Simulation summary

Mg2Ir2Al [P4/mbm]
functional: r²SCAN
shear modulus μ: 60.8 GPa
tensile modulus: 158 GPa
Poisson coefficient: 0.30
crystal density: 9.13 g cm⁻³
inverse volume compressibility: 125 GPa
elastic anisotropy (universal index): 0.92